Task: estimate the LDA on r²SCAN+rVV10 geometries result for a free-standing (112) film of 8 cation layers cut from tetragonal (P42/nmc) HfO2 (indexed on a 3.6 × 3.6 × 5.2 Å cell, with 3 H2O taken up on each face per 36 Å² cell) (remark: the same calculation in r2SCAN+rVV10 missed its lab check; the bare film is only metastable; it may have no barrier to the lower form; only metastable).
Answer: energy change from the bare film (per H2O taken up, negative if favorable) -1.753 eV